DFT results

| crystal | symmetry | system | method | remark | result |
|---|---|---|---|---|---|
| bixbyite In2O3 | Ia-3, cubic | defect pair of a substitutional C impurity at the O site and a substitutional Ti impurity at the In site, charge +2, spin 1/2, on the In site with 6 O at a mean 2.19 Å, about C1 symmetry, nucleus: O with 4 In at 2.11 to 2.25 Å, 3.45 Å from the atom with the most spin | HSE06 | - | oxygen-17 hyperfine interaction tensor eigenvalue closest to zero -6.30 MHz; intermediate-magnitude principal value of the ¹⁷O hyperfine tensor -6.34 MHz; ¹⁷O principal hyperfine coupling constant (largest in magnitude) -17.6 MHz; core contribution to the ¹⁷O Fermi contact term 3.04 MHz |
| gas-phase protolysis MoO2(acac)2 + (CH3)3CNH2 → MoO2((CH3)3CNH)(acac) + Hacac | - | Hacac: acetylacetone (enol), acac: acetylacetonate | PW6B95-D3(BJ)//ωB97X-D3(BJ) | the same calculation in ωB97M-V missed its lab check on transition metals' reaction enthalpies | ΔH of reaction at 298 K 56.3 kJ/mol |
| diamond cubic Si | Fd-3m | Ga on Si's site next to interstitial Cr, charge +1, spin 2, about Cs symmetry, nucleus: Si with 3 Si at 2.34 to 2.39 Å, 1 Ga at 2.45 Å and 1 Cr at 2.76 Å, 2.76 Å from the atom with the most spin | HSE06 | the isotropic part lacks core polarization | Si-29 contact hyperfine constant -3.94 MHz; ²⁹Si dipolar hyperfine coupling T (A∥ = a_iso + 2T) -2.07 MHz |
| Ni(CH2CHCH2)Cp adsorbed on Al/Ni-terminated NiAl(110) precovered with 12.8 Al per nm² | - | 0.94 nm² cell | rev-vdW-DF2 | this method missed its lab check on clean surfaces | energy of formation relative to gaseous CpNi(C3H5) -1.95 eV |
| hexagonal TiB2 | P6/mmm, hexagonal | interstitial Cd (Cd_{i}) diffusion | r2SCAN | - | QB(Cd, TS) from Bader charge analysis -0.05 e; magnetic moment of Cd at the transition state 0 μ_B; transition-state relaxation volume 27.4 Å³; closest Cd-B contact in the saddle-point configuration 2.07 angstrom; closest Cd-Ti contact in the saddle-point configuration 2.18 angstrom |
| clean (0001) surface of cobalt | - | surface Co atom (bonded to 9 Co, and to Zn of the adsorbate; level with the adsorbate-free surface's top heavy atom; one of 3 alike) beside the adsorbed product of the step ZnEt* → Zn* + Et* (earlier: ZnEt2 dissociates at its bond to Et), areal coverage of 1.19 per square nanometer | r2SCAN ΔSCF on r2SCAN+rVV10 geometries | its lab check passed, but had no case like this; its calibration, in a metal, may not carry over; the product may have lower forms; about the mean of a spin-split line | Co 2p3/2 binding energy (referenced to the Fermi level, calibrated to one measured line) 778.36 eV |
| o-HfO2 | Pca21, orthorhombic | defect pair of a substitutional La impurity at the Hf site and a substitutional La impurity at the Hf site, charge -1, spin 1/2, about C1 symmetry, nucleus: O with 3 Hf at 2.13 to 2.23 Å and 1 O at 2.25 Å, with the most spin | HSE06 | this charge is never the stable one; the defect's images may have set the spin's place; the electron may be partly the host's own | isotropic part of the ¹⁷O hyperfine tensor -60.4 MHz; anisotropic ¹⁷O hyperfine coupling constant b (A∥ = a + 2b) -85.4 MHz; oxygen-17 quadrupole coupling constant (QCC) -7.94 MHz; asymmetry parameter η 0.09; net unpaired spin inside the atomic Voronoi polyhedron 0.531 electrons; site-projected net spin of s character (PAW sphere) 0.011 electrons |
| wurtzite AlN with 16.7% Ca and 16.7% Zr on the cation sublattice | - | (0001) film, in-plane biaxial strain 0%, a single quasi-random Al32Ca8Zr8N48 configuration, best (lowest) unconstrained path found for reversing P in 48 f.u. | r2SCAN+rVV10 | - | transition-state cell volume normalized per cation site 24.94 Å³; axial ratio c/a at the transition state 1.594; calculated VBM–CBM gap (at the transition state) 2.3 eV |
| bare Ru(0001) | - | band of the skeletal bend at C bonded to O and Ru (mixed with the skeletal bend at Ru bonded to C and 9 Ru; 2 modes per cell) at the reacting site after the step CoCp(CO)2 → Co(C5H5)(CO)* + CO*, 1.0 nm² cell | rev-vdW-DF2 | not checked against measurements; the product may have lower forms | IR intensity per cell from the dynamic dipole normal to the surface 0.0 km/mol |
| alpha-cristobalite SiO2 (101) surface carrying 4.9 × 10¹⁴ single silanols/cm² | - | band of the O-H stretch of OH bonded to Si (one mode per cell) at the reacting site after the step O-SiMe3* + BCl3 → O-BCl2* + SiMe3Cl (earlier: SiMe3(NMe2) binds at O-H and loses NMe2 as HNMe2), 1.6 nm² per periodic cell | PBEsol | not checked against measurements; the product may have lower forms; rough, from few k-points | IIR per cell (in-plane, x + y) 160 km/mol |
| amorphous Ga-Zn-O with Ga:Zn = 1:5 | - | Zn atom (with a share of the trapped electrons; neighbours O at 1.94, 2.01 and 2.22 Å; nearest metal Zn at 2.32 Å; 2.02 Å from the defect) at an O vacancy holding one H (charge -1; as H on metal; the missing O was bonded to 5 Zn; nearest metals Zn at 2.0 Å, Zn at 2.0 Å, Zn at 2.2 Å, Zn at 2.4 Å and Zn at 2.5 Å) | r2SCAN | a learned potential made the glass; it may ionize in a larger cell; metals trap two of the electrons, and in HSE06 such forms are almost never as stable as charge +1 | sphere-projected s population difference for the same atom (defective minus defect-free) 0.10 |
| interstitial C near the interface of SiO2 on the polar faces of 4H-SiC (model 3) | - | 0.9 Å into the amorphous SiO2 from interface 1, the Si face, (0001), of 4H-SiC against SiO2, bonded to 1 C + 1 H at charge +2, bonded to 1 C + 1 H + 1 Si at charge -2 | HISS | one site in one model; shallow levels aren't counted; the defect moves or rebonds away from this site | equilibrium charge state for EF = E_VBM of 4H-SiC 2 e; stable defect charge in the n-type limit (EF = E_CBM) of 4H-SiC 0.00 e |
| cubic Ni | Fm-3m, cubic | freestanding (110) thin film (t = 1.84 nm), at 300 K, for charge transport in the [1-10] direction in a slab of 15 atomic planes | r2SCAN on rescaled PBEsol geometries | not checked against measurements | ballistic conductance per width G/W at -0.2 eV relative to the Fermi level 33.7 G₀/nm; ballistic conductance per width G/W at -0.1 eV relative to the Fermi level 34.8 G₀/nm; ballistic conductance per width G/W at +0.1 eV relative to the Fermi level 36.9 G₀/nm; ballistic conductance per width G/W at +0.2 eV relative to the Fermi level 37.3 G₀/nm |
| amorphous Ga-Zn-O with Ga:Zn = 2:1 | - | H atom (neighbours Zn at 1.65 Å (which has 3 O), Ga at 1.69 Å (4 O); nearest O at 2.44 and 2.52 Å) at interstitial H (charge -1; as H on metal; nearest metals Zn at 1.7 Å, Ga at 1.7 Å, Ga at 2.8 Å, Ga at 3.0 Å and Ga at 3.4 Å) | HSE06 on r2SCAN geometries | such values missed their lab check, which had only other elements; a learned potential made the glass; usually not the lowest form at this charge | ²H QCC (C_Q) 0.064 MHz; electric field gradient asymmetry parameter 0.49 |
| hexagonal TaN | P-6m2, hexagonal | vacancy-mediated migration of Bi, substituting for Ta, as a complex with a vacant Ta site | RPBE on r2SCAN geometries | the same calculation in r2SCAN missed its lab check; a structure wasn't relaxed in its final electronic state | diffusion activation energy at constant vacancy concentration 2.85 eV |
| amorphous In-Ga-O with In:Ga = 1:1 | - | H atom (of a hydroxyl; nearest O at 0.977 and 1.90 Å; its O has Ga at 1.92 Å (which has 4 O), Ga at 1.98 Å (4 O)) at interstitial H (charge +1; as a hydroxyl; nearest metals Ga at 2.4 Å, Ga at 2.5 Å, Ga at 2.5 Å, Ga at 2.6 Å and In at 3.2 Å) | LAK on r2SCAN geometries | such values missed their lab check, which had only other elements; a learned potential made the glass | ²H QCC (C_Q) 0.256 MHz; electric field gradient asymmetry parameter 0.07 |